Calculated properties

Na2ScAgCl6 [R3, no. 146], neutral Na vacancy (VNa) (site 2 of 2), 30-atom supercell by r²SCAN → mean outward shift of the defect site's first shell of neighbours 0.030 Å, largest shift of a host atom 0.156 Å
SnGe11Si2 [Cm], neutral Si vacancy (site 1 of 2), 42-atom cell by r²SCAN → mean outward shift of the defect site's first shell of neighbours -0.210 Å, largest shift of a host atom 0.498 Å
In12GaSn3 [P4/mmm], neutral In vacancy (site 5 of 5), 32-atom cell by r²SCAN → mean outward shift of the defect site's first shell of neighbours -0.121 Å, largest shift of a host atom 0.396 Å
Pb7S4Se3 [C2/m], neutral Se-on-Pb antisite (site 4 of 4), 42-atom cell by HSE06 → mean outward shift of the defect site's first shell of neighbours 0.058 Å, largest shift of a host atom 0.425 Å
KGaSb4 [Pnma], neutral K vacancy, 48-atom cell by r²SCAN → mean outward shift of the defect site's first shell of neighbours -0.019 Å, largest shift of a host atom 0.077 Å
Sc2HfNiCu2Al3 [Cm, no. 8], neutral Al vacancy (VAl) (site 2 of 2), 27-atom supercell by r²SCAN → mean outward shift of the defect site's first shell of neighbours -0.029 Å, largest shift of a host atom 0.321 Å
CaNi5Al7 [Imm2, no. 44], neutral Al vacancy (VAl) (next to 8 Al, 1 Ca and 5 Ni), 26-atom supercell by r²SCAN → mean outward shift of the defect site's first shell of neighbours -0.007 Å, largest shift of a host atom 0.193 Å
Cd2HgSeTe2 [C2], neutral Se vacancy, 24-atom cell by PBEsol → mean outward shift of the defect site's first shell of neighbours 0.350 Å, largest shift of a host atom 0.711 Å
GeSi5 [R3, no. 146], neutral Ge vacancy (VGe) (site 1 of 2), 48-atom supercell by r²SCAN → mean outward shift of the defect site's first shell of neighbours -0.184 Å, largest shift of a host atom 0.248 Å
Sc5In4Ga [P4/mmm], neutral Sc-on-Ga antisite, 40-atom cell by r²SCAN → mean outward shift of the defect site's first shell of neighbours 0.083 Å, largest shift of a host atom 0.130 Å
Li5Tl2 [R-3m, no. 166], neutral Li vacancy (VLi) (site 1 of 3), 28-atom supercell by r²SCAN → mean outward shift of the defect site's first shell of neighbours -0.032 Å, largest shift of a host atom 0.147 Å
RhPt3Al4 [R3, no. 146], neutral Rh antisite on the Pt site (RhPt), 32-atom supercell by r²SCAN → mean outward shift of the defect site's first shell of neighbours -0.016 Å, largest shift of a host atom 0.032 Å
huntite-type NdAl3B4O12, neutral B antisite on the Al site (BAl), 40-atom supercell by PBEsol → mean outward shift of the defect site's first shell of neighbours 0.033 Å, largest shift of a host atom 0.332 Å
PtNi2Ag3O6 [C2/m], neutral O vacancy (site 1 of 2), 36-atom cell by r²SCAN → mean outward shift of the defect site's first shell of neighbours -0.132 Å, largest shift of a host atom 0.335 Å
Sr2NiGe2 [C2/m, no. 12], neutral Sr vacancy (VSr) (8-fold site), 30-atom supercell by r²SCAN → mean outward shift of the defect site's first shell of neighbours 0.005 Å, largest shift of a host atom 0.222 Å
Ag12InSn3 [P4/mmm, no. 123], neutral Sn vacancy (VSn) (site 1 of 2), 32-atom supercell by r²SCAN → mean outward shift of the defect site's first shell of neighbours -0.048 Å, largest shift of a host atom 0.098 Å
TiNbW4N6 [Pmm2, no. 25], neutral W vacancy (VW) (site 1 of 2), 48-atom supercell by r²SCAN → mean outward shift of the defect site's first shell of neighbours 0.066 Å, largest shift of a host atom 0.125 Å
LaAgCuZn3 [P-6m2, no. 187], neutral Zn vacancy (VZn), 36-atom supercell by r²SCAN → mean outward shift of the defect site's first shell of neighbours -0.020 Å, largest shift of a host atom 0.099 Å
SnHf2MoS8 [C2/m], neutral S vacancy (next to 2 Hf and 1 Sn), 24-atom cell by r²SCAN → mean outward shift of the defect site's first shell of neighbours 0.131 Å, largest shift of a host atom 0.393 Å
In2GaAl3Sb6 [P1, no. 1], neutral In vacancy (VIn), 36-atom supercell by r²SCAN → mean outward shift of the defect site's first shell of neighbours -0.348 Å, largest shift of a host atom 0.456 Å
TiNbWN3 [P3m1, no. 156], neutral N vacancy (VN) (next to 3 Nb and 3 W), 24-atom supercell by r²SCAN → mean outward shift of the defect site's first shell of neighbours -0.006 Å, largest shift of a host atom 0.035 Å
CdZn7S6Te2 [P3m1, no. 156], neutral S vacancy (VS) (site 6 of 6), 48-atom supercell by HSE06 → mean outward shift of the defect site's first shell of neighbours -0.214 Å, largest shift of a host atom 0.757 Å
NaCu2H2Se2O10 [C2/m], neutral H vacancy, 34-atom cell by r²SCAN → mean outward shift of the defect site's first shell of neighbours 0.069 Å, largest shift of a host atom 0.126 Å
Zr5S2Se8 [C2/m, no. 12], neutral Se vacancy (VSe) (site 4 of 4), 30-atom supercell by r2SCAN+D3(BJ) → mean outward shift of the defect site's first shell of neighbours 0.363 Å, largest shift of a host atom 0.407 Å
Pd2Au3AgIn3 [P-62m], neutral Ag-on-In antisite, 27-atom cell by r²SCAN → mean outward shift of the defect site's first shell of neighbours -0.027 Å, largest shift of a host atom 0.242 Å
double perovskite La2CoPtO6, neutral La vacancy (VLa), 40-atom supercell by r²SCAN → mean outward shift of the defect site's first shell of neighbours 0.180 Å, largest shift of a host atom 0.225 Å
Hg3ZnSe4 [I-42m, no. 121], neutral Hg vacancy (VHg) (site 2 of 2), 32-atom supercell by r²SCAN → mean outward shift of the defect site's first shell of neighbours -0.246 Å, largest shift of a host atom 0.290 Å
Pd14ZnAs [Amm2], neutral Pd vacancy (site 6 of 7), 32-atom cell by r²SCAN → mean outward shift of the defect site's first shell of neighbours -0.072 Å, largest shift of a host atom 0.289 Å
Ba2La2ZnW2O12 [R-3], neutral La vacancy, 38-atom cell by r²SCAN → mean outward shift of the defect site's first shell of neighbours 0.121 Å, largest shift of a host atom 0.222 Å
Na2MnSnO4 [P2/m, no. 10], neutral O vacancy (VO) (next to 1 Mn, 3 Na and 2 Sn), 32-atom supercell by PBEsol → mean outward shift of the defect site's first shell of neighbours 0.018 Å, largest shift of a host atom 0.295 Å
Ga3AlN3P [P3m1, no. 156], neutral Al antisite on the Ga site (AlGa) (site 2 of 6), 48-atom supercell by r²SCAN → mean outward shift of the defect site's first shell of neighbours -0.030 Å, largest shift of a host atom 0.034 Å
Sn3GeO8 [Pmmm], neutral O vacancy (site 4 of 4), 24-atom cell by r²SCAN → mean outward shift of the defect site's first shell of neighbours -0.053 Å, largest shift of a host atom 0.131 Å